Crystal  Space group  System  Method  Result
sinoite (Si2N2O)  -  nearest-neighbor V_{Si}–V_{O} pair, spin-1/2 center with charge -1 and roughly C1 symmetry  DD-PBE0 on HSE06 geometries  total net spin on nitrogen atoms 0.97 electrons; total net spin on oxygen atoms 0.00 electrons; total net spin on silicon atoms 0.03 electrons
beta-Si3N4  -  Ti_{Si} defect, spin-1/2 center with charge -1, near-Cs symmetry  PBEsol on HSE06 geometries  total net spin on nitrogen atoms 0.14 electrons; total net spin on silicon atoms 0.12 electrons; total net spin on titanium atoms 0.74 electrons
diamond cubic Si  No. 227  nearest-neighbor Zn_{Si}–N_{Si} pair, spin-1/2 center with charge 0, near-Cs symmetry  DD-PBE0 on HSE06 geometries  total net spin on nitrogen atoms 0.01 electrons; total net spin on silicon atoms 0.89 electrons; total net spin on zinc atoms 0.10 electrons
zircon (ZrSiO4)  -  N_{O} defect, spin-1/2 center with charge 0, near-Cs symmetry  hybrid DFT (HSE06)  total net spin on nitrogen atoms 0.87 electrons; total net spin on oxygen atoms 0.13 electrons; total net spin on silicon atoms 0.01 electrons; total net spin on zirconium atoms -0.01 electrons